- monoclinic MgCuInTeS2 (space group Cm, #8): GGA-PBEsol theoretical electronic band gap 0.00 eV
- orthorhombic Ti4NiAg (space group Cmmm, #65): HSE theoretical electronic band gap 0.00 eV
- TaRuNiAl (space group F-43m): HSE theoretical electronic band gap 0.00 eV
- tetragonal ScPd5Al4 (space group P4/mmm, #123): HSE theoretical electronic band gap 0.00 eV